Calculated properties

Q: What does DFT-r2SCAN give for K2MgH4 (potassium magnesium hydride) (space group No. 139)?
A: The decomposition energy per H2 released is 1.23 eV per molecule and the weight fraction released as H2 in the first step is 3.78 %.

Task: estimate the DFT-PBE result for Ni8As (nickel arsenide) (space group No. 139).
Answer: net magnetic moment μ 0.30 Bohr magnetons per atom

Q: What does r²SCAN+rVV10 give for CsTl2Br3 (cesium thallium bromide) (space group No. 164)?
A: The volume per atom is 33.7 Å3/atom.

Q: What does DFT-r2SCAN give for Pt3B2 (space group R-3c)?
A: The net magnetic moment μ is 0.00 Bohr magnetons per atom.

Q: What does DFT-r2SCAN give for intermetallic LaMnNi3Pd (space group No. 194)?
A: The mass density is 8.38 g/cm³, the E_compound − E_competing phases is 136 meV per atom, the cohesion energy is 4.49 eV per atom and the DOS at EF is 0.62 per eV per atom.

Q: What does DFT-PBE give for FeTaO4 (space group P2/c)?
A: The theoretical minimum direct band gap is 0.91 eV.

Q: What does r²SCANh give for SrBi2O6 (strontium bismuth oxide) (space group No. 162)?
A: The net magnetic moment μ is 0.00 Bohr magnetons per atom.

Q: What does DFT-PBEsol give for antiperovskite Fe3NPt?
A: The highest magnetic moment on any atom is 2.26 μB, the saturation magnetisation μ_0M_s is 1.68 T, the magnitude of the spin polarisation P at the Fermi energy is 57 % and the energetic preference for ferromagnetism over the lowest-lying alternative ordering is 60 meV per magnetic atom.
Measurements on it find a saturation moment per atom of 1.55 μB.

Task: estimate the DFT-r2SCAN result for W4Re3B3 (space group P63mc) (no spin).
Answer: formation energy per atom -0.24 eV per atom

Task: estimate the r²SCAN+U result for RbFePdF6 (rubidium iron palladium fluoride) (space group No. 62).
Answer: volume per atom 15.6 Å3/atom

Q: What does PBEsol+DMFT at 600 K with a fixed double counting, paramagnetic give for La2Co2GaSi (lanthanum cobalt gallium silicide) (space group No. 99) (double counting: fixed, kelvin: 600)?
A: The DMFT spectral gap in the paramagnetic state is 0.0 eV, the ratio of the DMFT effective mass to the band mass is 1.4, the Sommerfeld coefficient γ per formula unit from DMFT is 22.0 mJ/(mol K²), the maximum persistent local moment μ_loc (one Cartesian component, paramagnetic DMFT) is 0.4 μB and the largest instantaneous local magnetic moment along one axis from DMFT is 1.47 μB.

Q: What does DFT-r2SCAN give for EuLuAl2O6 (europium lutetium aluminum oxide) (space group No. 26)?
A: The formation energy per atom is -3.44 eV per atom.

Q: What does the learned potential PET-OMat, at its own relaxed structure and not DFT's give for NdZn2Sn2As4 (neodymium zinc tin arsenide) (space group No. 166)?
A: The volume V after geometry optimisation with a machine-learned force field is 25.40 Å3/atom, the E_f (MLIP energies, MLIP-relaxed geometries) is -0.418 eV per atom and the formation energy with respect to competing phases, with relaxations and energies from the same ML interatomic potential is 39 meV per atom.

Q: What does r²SCAN+U give for CoReF6 (cobalt rhenium fluoride) (space group No. 148)?
A: The mass density is 5.75 g/cm³ and the E_compound − E_competing phases is -33 meV per atom.

Task: estimate the r²SCAN+rVV10 result for CoCl (cobalt chloride) (space group No. 216).
Answer: theoretical bandgap 0.00 eV

Task: estimate the optB86b-vdW result for PbO (lead oxide) (space group No. 59).
Answer: formation energy per atom -1.19 eV per atom
Measurements on PbO (red tetragonal, P4/nmm) find a formation enthalpy of -219.1 kJ/mol.

Task: estimate the DFT-HSE06 result for HO4Tb3 (space group No. 187) (remark: 4f levels left out).
Answer: theoretical minimum direct band gap 4.82 eV

Task: estimate the an independent-particle absorption spectrum (r²SCAN, shifted to HSE06's gap) result for CaCO3 (space group P3221) (gap: HSE06, wavelength: 589, thickness: 500).
Answer: Abbe number (νd) 66.9

Task: estimate the DFT-r2SCAN result for Pd2Si (space group P-62m).
Answer: shear modulus G 52.8 GPa and elastic modulus (E) 145 GPa

Task: estimate the DFT-HSE06 result for Ac2MoH6 (actinium molybdenum hydride) (space group No. 225).
Answer: theoretical minimum direct band gap 1.37 eV

Task: estimate the DFT-r2SCAN result for Cu2Mg2S3 (space group R-3m).
Answer: mass density 4.03 g/cm³, E_compound − E_competing phases 45 meV per atom and cohesion energy 3.87 eV per atom

Q: What does DFT-r2SCAN give for intermetallic MgNi4Al2Sn (space group No. 123)?
A: The net magnetic moment μ is 0.00 Bohr magnetons per atom.

Task: estimate the DFT-r2SCAN result for intermetallic NaSnBi (space group No. 186) (NSP calculation).
Answer: formation energy per atom -0.23 eV per atom

Q: What does DFT-r2SCAN give for monoclinic double perovskite CoFeLa2O6?
A: The mass density is 6.88 g/cm³ and the cohesion energy is 6.07 eV per atom.

Task: estimate the DFT-r2SCAN result for LaFeTcO6 (lanthanum iron technetium oxide) (space group No. 1).
Answer: net magnetic moment μ 0.44 Bohr magnetons per atom

Q: What does DFT-r2SCAN give for NaAl(CO3)2 (space group R-3)?
A: The theoretical bandgap is 5.54 eV.

Task: estimate the DFT-r2SCAN result for intermetallic LiY2Tl (space group No. 225).
Answer: formation energy per atom -0.30 eV per atom

Q: What does DFT-HSE06 give for Li2AuBr3 (lithium gold bromide) (space group No. 21)?
A: The formation energy per atom is -1.17 eV per atom.

Q: What does DFT-r2SCAN give for CeFeCoB6 (cerium iron cobalt boride) (space group No. 44)?
A: The net magnetic moment μ is 0.27 Bohr magnetons per atom.

Task: estimate the r²SCAN+rVV10 result for Ba3Tb2O5I2 (space group P42/mnm) (remark: 4f moments left out).
Answer: net magnetic moment μ 0.00 Bohr magnetons per atom

Task: estimate the DFT-PBE result for Ca2Zr3Ni5Sb5 (space group I-4m2).
Answer: theoretical bandgap 0.00 eV

Q: What does r²SCAN+U give for CuMn2F6 (space group C2/m)?
A: The formation energy per atom is -2.53 eV per atom.